Calculated properties

Calculations on the initial uptake of tetrakis(dimethylamido)hafnium after the inhibitor C6H6 (100 Pa; a full layer wherever it stays) on bare Ru(0001) versus amorphous HfO2 with 6.7 OH per nm² (precursor at 10 Pa) with transition-state theory on r2SCAN+rVV10 (no better than guessing on published processes) (remark: this method missed its lab check on sticking probabilities; first steps on ideal surfaces, not a film's selectivity; one patch of a glass that a learned potential made; this approach missed its lab check on selectivity; uptake on Ru(0001) is rough) yield a lg of the substrate-to-substrate uptake rate ratio, Ru(0001) divided by HfO$_{2}$, T = 150 °C of -20.7 and a lg of the substrate-to-substrate uptake rate ratio, Ru(0001) divided by HfO$_{2}$, T = 250 °C of -18.8.